First-principles data

compound & space group & theory & result \\
\hline
Ca$_5$InSn$_4$ & P4/mmm & r2SCAN & imaginary dielectric function ε$_2$ (interband only) at 3 eV 9.1; imaginary dielectric function ε$_2$ (interband only) at 5 eV 6.7 \\
C$_{12}$H$_{16}$O$_2$ & P$\bar{1}$ & r2SCAN+rVV10 & Pugh's ductility index (B/G) 1.59; v$_l$ 3.99 km s⁻¹; transverse acoustic velocity 2.33 km s⁻¹; average speed of sound 2.59 km s⁻¹; Debye temperature T$_D$ 387 K; minimum lattice thermal conductivity 1.2 W m⁻¹ K⁻¹ \\
CsClF6 & R-3m & r2SCAN shifted to the HSE06 gap & energy at which direct absorption first reaches 1 per micrometre 4.54 eV; calculated energy difference ΔE (absorption onset minus band gap) 0.15 eV; energy at which direct absorption first reaches 10 per micrometre 4.54 eV; direct optical absorption coefficient α at λ = 589 nm 0.00 per μm; ideal solar cell efficiency for a 0.5 μm thick absorber with direct absorption only 0.0 % \\
Zr$_2$Pd$_2$Cu$_2$InGa & P$\bar{4}$m2 & r2SCAN & In 5s PDOS per atom integrated over occupied states 1.1; occupied In 5s band centre relative to E$_F$ -6.46 eV; In 5p PDOS per atom integrated over occupied states 2.6; occupied In 5p band centre relative to E$_F$ -2.96 eV; Ga 4s PDOS per atom integrated over occupied states 1.2; occupied Ga 4s band centre relative to E$_F$ -6.97 eV \\
Sr$_3$Au$_2$In$_7$ & R$\bar{3}$m & r2SCAN & Au 5d PDOS per atom integrated over occupied states 9.7; occupied Au 5d band centre relative to E$_F$ -4.79 eV; In 5s PDOS per atom integrated over occupied states 1.2; occupied In 5s band centre relative to E$_F$ -5.47 eV; In 5p PDOS per atom integrated over occupied states 2.4; occupied In 5p band centre relative to E$_F$ -2.81 eV \\
Ba$_2$SrBN$_3$ & P4/mmm & r2SCAN & average Bader volume of Ba 25.8 Å^3; average Bader volume of Sr 19.4 Å^3; average Bader volume of B 3.9 Å^3; average Bader volume of N 21.3 Å^3 \\
RbNa2ScCl6 & C2 & HSE06 & calculated band gap 5.85 eV \\
FeRh6Pt2 & P42/mnm & r2SCAN & N(E$_F$) including spin-orbit coupling 1.19 per eV per atom; binding energy per atom relative to free atoms (SOC included) 5.24 eV/atom \\